Calculated properties

corundum-type Ga₂O₃, Mg substituting for Ga (MgGa), q = +1, defect density 1×10²⁰ cm⁻³, without phonon-carrier scattering, orientational average by PBEsol (partly with r2SCAN force constants) + T-matrix and Boltzmann transport (remark: the same calculation in r2SCAN missed its lab check on dopants that give free carriers; the defect's scattering is probably a little low) → κph at 300 K for a 20 nm phonon-boundary scattering length 5.12 W m-1 K-1, κph at 300 K for a 100 nm phonon-boundary scattering length 7.61 W m-1 K-1, κph at 300 K for a 1000 nm phonon-boundary scattering length 11.0 W m-1 K-1
beta-SiC, Pb substituting for C (PbC), defect charge +3, spin moment 3 μB, phonon-electron scattering not included by HSE06 (partly with r2SCAN force constants) + T-matrix and Boltzmann transport (remark: the same calculation in r2SCAN missed its lab check on dopants that give free carriers; the defect's scattering is probably a little low; leaves out scattering by the defect's spin or reorientation; rough, as it's largely extrapolated to long waves; from a small supercell, whose images affect the defect strongly) → κ_lat(300 K) at a defect concentration of 1×10²¹ cm⁻³ 34.7 W m-1 K-1